| compound | symmetry | case | method | remark | result |
|---|---|---|---|---|---|
| ordered Cd₀.₁₂₅Hg₀.₃₇₅Zn₀.₅Se | P3m1 | - | r²SCAN | - | average volume per atom 26 Å³/atom |
| Ba₄SbBr₅ | Immm | - | r²SCAN | - | electron effective mass 0.47 m₀ |
| La₅Ag | P4/mmm | under biaxial strain of +3% in the (110) plane | PET-OMat-S (machine-learned potential) | - | ΔE vs. the undeformed cell 8.214 meV/atom; average in-plane stress (tensile positive) 1.237 GPa |
| Ta4W2Ti3 | P-3m1 | - | PET-MAD-S 1.6 (machine-learned potential) | without LO-TO splitting | maximum zone-center phonon frequency (no LO-TO splitting) 211 1/cm |